DFT results

At the RPBE on r2SCAN+rVV10 geometries level, a short-circuited capacitor of tetragonal P42/nmc Hf0.5Zr0.5O2(100) with N-terminated TiN(111) electrodes (8 cation planes thick, ordered alloy, clamped to the polar phase's lattice, pseudocubic indices, fourfold axis in the plane along the polar phase's long axis, rock-salt TiN strained to fit the film, abrupt single-domain model) (remark: not checked against measurements; the film didn't stay uniform, so its phase and any polarization are only the starting ones; an electrode reconstructed; an electrode reconstructed in the reference capacitor) shows an energy measured from that of the same MIM capacitor with a polar film of -80 meV per formula unit.